First-principles data

Q: What does the RPA on formation and cohesion (on r2SCAN's orbitals) give for AlSiP (R3m)?
A: The cohesive energy by the RPA is 4.16 eV per atom and the formation energy by the RPA is -0.48 eV per atom.

Task: estimate the DFT (r2SCAN) result for Zr2Ge (I4/mcm).
Answer: formation energy -0.81 eV per atom

Task: estimate the DFT (r2SCAN) result for Mo2Ni3Ge (R-3m).
Answer: bulk modulus 253 GPa

Task: estimate the r2SCAN+rVV10 result for ordered Cd0.8Zn0.2Te (I-4).
Answer: volume 33.2 Å³ per atom

Q: What does DFT (r2SCAN) give for Hf6NiAl2 (Ama2)?
A: The bulk modulus is 125 GPa.

Task: estimate the diffusion Monte Carlo on cohesion (with LDA's fixed nodes, against r2SCAN) result for Mg2TeO5 (C2/c).
Answer: correction by diffusion Monte Carlo to the cohesive energy -0.21 eV per atom

Task: estimate the DFT (r2SCAN) result for LaOsSi2 (P2_1/m).
Answer: bulk modulus 130 GPa

Task: estimate the r2SCAN+rVV10 result for ordered ZnSe0.8S0.2(11-20) (R3m).
Answer: surface energy 0.56 J/m²

Q: What does RPBE give for CuAuSn(001) (I4/mmm)?
A: The adsorption energy of H by RPBE is 0.50 eV, the adsorption energy of S by RPBE is 0.28 eV and the adsorption energy of H less that of S by RPBE is 0.22 eV.

Task: estimate the DFT (r2SCAN) result for Sr2AuIn5(112) (Cmcm).
Answer: surface energy 0.59 J/m²

Task: estimate the DFT (r2SCAN) result for hexagonal Y2O2S (P-3m1).
Answer: volume 16.4 Å³ per atom

Task: estimate the DFT (r2SCAN) result for Mg2ZnN2 (I4/mmm).
Answer: bulk modulus 121 GPa

Q: What does DFT (r2SCAN) give for BaPtO3 (P63mc)?
A: The volume is 15.7 Å³ per atom.

Task: estimate the hybrid DFT (HSE06) result for Cs2CoPd2Se4 (Fmmm).
Answer: volume 29.9 Å³ per atom

Q: What does r2SCAN+rVV10 give for vacancy-ordered double perovskite Rb2TeCl6?
A: The density is 3.25 g/cm³, the energy above competing phases is -87 meV/atom and the cohesive energy is 2.90 eV/atom.
When it is measured, the density is 3.15 g/cm³ (K2PtCl6 type, 298 K, pycnometry).

Task: estimate the DFT (r2SCAN) result for TiMn2 (P6_3/mmc).
Answer: largest atomic moment 2.86 μB, magnetisation 0.00 T and size of the spin polarisation at Fermi level 0.00 %